compound	system	theory	remark	O 1s XPS binding energy shift (initial-state approximation) referenced to the mean of all O sites in the defect-free film [eV]	O 1s binding energy shift in the initial-state approximation, relative to the same atom without the defect [eV]
a-InGaZnO4 at a low density of 5.24 g/cm³	O atom (bonded to 2 Ga and 1 Zn; 3.92 Å from the defect) at interstitial H (charge -1; as H on metal; nearest metals Zn at 1.7 Å, Zn at 1.8 Å, Zn at 3.5 Å, Ga at 3.6 Å and In at 3.7 Å)	r2SCAN	not checked against measurements; a learned potential made the glass; usually not the lowest form at this charge; includes a lasting rearrangement of the glass; without the cell's charged background, about 0.2 eV higher per unit of positive charge; with the core hole its sign may differ	0.08	-0.14